First-principles data

According to DFT-LDA, PbZnSSe (P63mc) has a reciprocal of the direction-averaged inverse hole effective mass of 0.603 m_e.